We ran DD-r2SCAN on hydrogen at an interstitial site (Hᵢ) in zinc-blende Si₀.₅Ge₀.₅ (ordered-alloy cell, N↑ − N↓ equivalent to 1 μB with defect charge 0 and 0 μB with defect charge -1) (remark: one charge is never the lowest (negative U); such barriers missed their lab check, and real ones can be far lower) and found that its non-radiative electron-capture barrier by Marcus theory, starting from charge state 0 is 1.47 eV and its hole capture barrier from Marcus theory (initial charge state -1) is 0.02 eV.
When a Si atom (bonded to 3 Cl and Si; one of 2 alike) of intact adsorbed Si2Cl6 on bare Rh(111) (coverage 1.01 per nm²) is calculated with r2SCAN on r2SCAN+rVV10 geometries (remark: at best metastable, as a reacted form is lower), the net Bader charge of the silicon atom in the ground state is 2.07 e, the Bader charge on core-ionised Si, counting the hole's positive charge is 1.01 e and the Bader electrons gained by the adsorbate upon core-hole creation (overestimates the charge transfer) is 0.94.
When an O atom (bonded to 1 In and 2 Ga; 2.60 Å from the defect) at an O vacancy holding one H (charge -1; as H on metal; the missing O was bonded to 1 In, 1 Ga and 1 Zn; nearest metals In at 2.2 Å, In at 2.6 Å, Ga at 3.3 Å, Zn at 3.6 Å and Ga at 3.8 Å) in amorphous In-Ga-Zn oxide (In:Ga:Zn = 2:1:1) is calculated with HSE06 on r2SCAN geometries (remark: such values missed their lab check; a learned potential made the glass; it may ionize in a larger cell; metals trap two of the electrons, and in HSE06 such forms are almost never as stable as charge +1; includes a lasting rearrangement of the glass), the C_Q (e²qQ/h) of ¹⁷O is 4.91 MHz.
When a Zn atom (bonded to 5 O at 1.91 to 2.45 Å) in a-InGaZnO₄ cooled at a rate of 3 × 10¹² K/s (non-defective cell, melt-quench realization 1) is calculated with HSE06 on r2SCAN geometries (remark: such values missed their lab check; a learned potential made the glass; the sign means little, as η is near 1), the QCC C_Q for Zn-67 is -19.3 MHz.
When the C–La pair (neutral atoms, isolated) (zero of energy at infinitely separated atoms, lowest electronic state obtained) is calculated with scalar-relativistic r2SCAN (remark: not checked against measurements), the interaction energy ΔE_int at 0.15 Å is 10990.8 eV, the interaction energy ΔE_int at 0.2 Å is 6298.3 eV, the interaction energy ΔE_int at 0.25 Å is 3880.6 eV, the interaction energy ΔE_int at 0.3 Å is 2553.7 eV, the interaction energy ΔE_int at 0.35 Å is 1775.0 eV and the interaction energy ΔE_int at 0.4 Å is 1276.1 eV.
When the gas-phase reaction PhMe → cyclo[C(CH2)CHCHCHCHCH] + H is calculated with a collision-limit estimate on PBE0-D3(BJ) with Lindemann falloff (remark: not checked against measurements), the upper bound on the rate constant as log10(k/s⁻¹), 300 °C, 100 Pa N₂ is -16.7.
When substitutional Br at a top-layer Si site of the Si-terminated IrSi(011) surface (off-site relaxation of Br, indices for a cell with b < a < c) is calculated with BEEF-vdW on rescaled rev-vdW-DF2 geometries (remark: the same calculation in rev-vdW-DF2 missed its lab check on pure metals; reference state: a whole plane shifted sideways, so it may depend on the slab's size), the E_seg (vs. equivalent site 4.5 Å deep, negative when this site is preferred) is -3.24 eV.
When the aqueous cleavage of the Si-O bond of Si(CH3)-O at a corner of the cage Si4O6, whose other corners bear H (a cluster model of a low-k organosilicate) by H3PO4 (microsolvated by 3 extra waters, 1 mol/L etchant, associative route) is calculated with r2SCAN-D4/SMD//B3LYP-D4 (remark: this method missed its lab check), the largest free energy barrier at 25 °C measured from the reactants or any preceding minimum is 62.4 kJ mol⁻¹ and the log₁₀(k_TST/s⁻¹) per bond (25 °C, [etchant] = 1 M) is 1.9.
We ran PBE0-D3(BJ) on r2SCAN+rVV10 geometries on the reaction Si-O + H2O → Si-OH + H-O of one molecule with one Si-O bond in Si₄O₅N₂ with an amorphous structure (at a typical Si–O–Si linkage of 128°, breaking bond 1.62 Å, target Si bonded to 4 O, leaving O to 2 Si) (remark: a learned potential made the glass) and found that its calculated HOMO–LUMO gap at Γ of the initial molecule-free cell is 6.07 eV, its calculated supercell band gap at Γ with the unreacted molecule nearby is 6.18 eV and its calculated Eg (supercell, Γ, product state) is 6.29 eV.
We ran PBE0-D3(BJ)//ωB97X-D3(BJ) on the gas-phase dissociation AsH2Br → AsHBr + H (remark: not checked against measurements) and found that its D_0 is 2.83 eV.
When the gas-phase dissociation TeO2Cl⁺ (rearranged) → TeOCl⁺ + O is calculated with ωB97M-V//ωB97X-D3(BJ) (remark: not checked against measurements), the energy change on dissociation at 0 K is 2.08 eV.
When an ordered monolayer of the carboxylic acid C11H5F17O2 (R-COOH → RCOO* + H*, R = 1H,1H,2H,2H-perfluorodecyl, H* on a surface anion) on clean α-Al₂O₃(0001) surface is calculated with rev-vdW-DF2 (remark: this kind of calculation missed its lab check; at one density or more, includes a rearrangement of the surface; at one density or more, a surface atom has sunk, which raises the work function, and another form may be as low), the grafting density σ with minimum energy per molecule (σ = 2.04, 2.56 or 3.41) is 2.04 molecules/nm².
When the B–Cl pair (neutral atoms, isolated) (interaction energy as a fraction of the bare internuclear repulsion, lowest state identified) is calculated with scalar-relativistic r2SCAN (remark: not checked against measurements), the screening function of the repulsive pair potential at 0.7 Å is 0.0581, the screening function of the repulsive pair potential at 0.8 Å is 0.0422, the screening function of the repulsive pair potential at 0.9 Å is 0.0280, the screening function of the repulsive pair potential at 1 Å is 0.0169, the screening function of the repulsive pair potential at 1.1 Å is 0.00875 and the screening function of the repulsive pair potential at 1.2 Å is 0.00295.
We ran r2SCAN+rVV10 on the band of the bend of OH bonded to Si (mixed with the Si-O stretch of OH bonded to Si; motion of the slab's own bonds; the 4th highest in wavenumber of 4 such; one mode per cell) at the reacting site before the step O-H* + Hf(NEtMe)4 → O-Hf(NEtMe)3* + HNEtMe on amorphous SiO₂ with a surface OH density of 4.1 nm⁻² (1.5 nm² surface cell) (remark: such values missed their lab check in r2SCAN+rVV10; one small patch, and a learned potential made the glass; less sure, as it couples to atoms that were held) and found that its harmonic vibrational wavenumber ν̃ is 832 cm^-1.
We ran harmonic transition-state theory on RPBE//rev-vdW-DF2 on the reaction C2H2* → 2 CH* on Ir(111) precovered with 7.8 CH per nm² (1.03 nm² cell) (remark: the barrier may be too high, as the path starts above the reactants' lowest state; any barrier to entering the layer is left out) and found that its log10 of the reactive uptake coefficient at 300 °C, excluding site blocking by the layer is -3.3.
We ran r2SCAN+rVV10 on an inhibitor layer of (diethylamino)trimethylsilane (bound by SiMe3(NEt2) → SiC7H18N* + ½ H2) on clean (111) surface of copper (surface cell area 1.48 nm²) (remark: this method missed its lab check on layers' densities and losses; the full layer is unfavourable at 200 °C and 100 Pa; this layer may not form) and found that its ΔE_rxn per added molecule, 0.7 → 1.3 nm⁻² is 0.04 eV and its ΔE_rxn per added molecule, 1.3 → 2 nm⁻² is 0.42 eV.
We ran RPBE on 4H hexagonal Ag (remark: not checked against measurements) and found that its dimensionless electron–phonon coupling λel-ph is 0.169, its transport e-ph coupling strength in the a direction, λtr,a is 0.154, its λtr,c is 0.152 and its logarithmically averaged phonon energy ħω_log is 10.9 meV. In the lab, Ag (Fm-3m) shows an electron–phonon coupling constant of 0.1 (point-contact (transport-like) lambda, free-electron model, point-contact spectroscopy).
When N_O in amorphous In-Ga-Zn-O (In:Ga:Zn = 5:1:6) (mean value over the sites) is calculated with HISS (remark: a learned potential made the glass; not checked against measurements, and a related check on crystals missed; a single hole may be bound too weakly), the effective correlation energy U is 0.23 eV.
When P21/c Hf₀.₅Zr₀.₅O₂ co-doped with 12.5% La on the cation sublattice and 6.25% F on the anion sublattice (zero stress, one Hf₁₄Zr₁₄La₄O₆₀F₄ special quasirandom structure (SQS)) is calculated with r2SCAN+rVV10, the mean net Bader charge of La is 2.17 e, the mean net Bader charge of Hf is 2.72 e, the mean net Bader charge of Zr is 2.68 e, the mean net Bader charge of O is -1.35 e and the mean net Bader charge of F is -0.81 e.
We ran scalar-relativistic r2SCAN on an isolated pair of neutral B and Mg atoms (lowest electronic state found, spin-unrestricted) and found that its net number of unpaired spins at a separation of 1.3 Å is 3, its net number of unpaired spins at a separation of 1.4 Å is 3, its net number of unpaired spins at a separation of 1.5 Å is 3, its net number of unpaired spins at a separation of 1.6 Å is 3 and its net number of unpaired spins at a separation of 1.8 Å is 3.
We ran ωB97M-V//ωB97X-D3(BJ) on gaseous IrCp(PF3) (name: (cyclopentadienyl)(trifluorophosphine)iridium) (remark: a ground state's spin is unsure) and found that its E(cation//cation) − E(cation//neutral) is -0.40 eV and its ΔE_relax (anion, neutral geometry → anion geometry) is -0.40 eV.
We ran DD-PBE0 on HSE06 geometries on Mn on Si's site in 4H-SiC (P63mc) (4H polytype, charge -2, spin 5/2, on the hexagonal site of Si, about C3v symmetry, nucleus: Mn with 4 C at 2.06 to 2.07 Å, part of the defect and with the most spin) (remark: transition-metal guests' couplings missed their lab check; the orbital term is left out, and may be large) and found that its ⁵⁵Mn isotropic hyperfine coupling constant is -70.4 MHz and its axial hyperfine constant b(⁵⁵Mn) (A∥ = A_iso + 2b) is -0.37 MHz.
When HNEt2 adsorbed on hydroxylated monoclinic ZrO2(-111), with 4.5 bridging OH per nm² (molecular adsorbate, areal density 0.75 nm⁻²) is calculated with r2SCAN+rVV10, the q_ads (Bader, net) is 0.05 e and the E_vac(after adsorption) − E_vac(before adsorption) is -0.46 eV.
We ran CCSD(T)//PBE0-D3(BJ) on the gas-phase reaction BiH2(NEt2) → BiH2 + NEt2 (remark: not checked against measurements) and found that its bond dissociation enthalpy (BDE) at 298 K is 165.1 kJ mol⁻¹.